r²SCAN+U run on TiAgO2 (Cmc2_1, orthorhombic) finished: net magnetic moment = 0.00 μB/atom
r²SCAN+rVV10 run on anhydrous carnotite (VUKO6) finished: net magnetic moment = 0.00 μB/atom
r²SCAN run on AuBS2 (Cc, monoclinic) finished: net magnetic moment = 0.00 μB/atom
r²SCAN run on Ce2YH6 (I4/mmm) (remark: the magnetic order is undecided) finished: net magnetic moment = 0.00 μB/atom
r²SCAN+rVV10 run on BiPd2 (C2/m, monoclinic) finished: net magnetic moment = 0.00 μB/atom
r²SCAN run on Ir2FeRe3 (P-6m2, hexagonal) finished: net magnetic moment = 0.00 μB/atom
r²SCAN run on InMg3Sr (Pnma, orthorhombic) finished: net magnetic moment = 0.00 μB/atom
r²SCAN run on AgTaBa (P-3m1, trigonal) (remark: the magnetic order is undecided) finished: net magnetic moment = 0.08 μB/atom
r²SCAN run on ScAgC (I4/mmm) finished: net magnetic moment = 0.00 μB/atom
r²SCAN run on Mo2Ba3As4 (C2/m, monoclinic) finished: net magnetic moment = 0.00 μB/atom
r²SCAN+rVV10 run on CaHg2As2 (P-3m1) finished: net magnetic moment = 0.00 μB/atom
r²SCAN run on Y2TiN2 (Cmm2) finished: net magnetic moment = 0.00 μB/atom
r²SCAN run on Ga5C (P-1, triclinic) finished: net magnetic moment = 0.00 μB/atom
r²SCAN+rVV10 run on Cs4Cd5PdS8 (C2) finished: net magnetic moment = 0.00 μB/atom
r²SCAN+rVV10 run on Zn3SnSe5 (P3m1) finished: net magnetic moment = 0.00 μB/atom
r²SCAN run on NaMoSi2O6 (P-1) finished: net magnetic moment = 0.10 μB/atom
r²SCAN+rVV10 run on Rh2SbTe6 (P21) finished: net magnetic moment = 0.00 μB/atom
r²SCAN run on AlGe2N3 (Pnma, orthorhombic) finished: net magnetic moment = 0.00 μB/atom
r²SCAN run on AgCrGe2 (Amm2, orthorhombic) finished: net magnetic moment = 0.01 μB/atom
r²SCAN+rVV10 run on WSnTiO7 (P2_1/c, monoclinic) finished: net magnetic moment = 0.00 μB/atom
r²SCAN run on Zr3TaTc4C4 (Pma2) finished: net magnetic moment = 0.00 μB/atom
r²SCAN+rVV10 run on HfFeNS2 (P-1, triclinic) finished: net magnetic moment = 0.00 μB/atom
r²SCAN+rVV10 run on In3SbS4 (I-42d) finished: net magnetic moment = 0.00 μB/atom
r²SCAN run on Al5GaMn3 (P4/nmm, tetragonal) finished: net magnetic moment = 0.00 μB/atom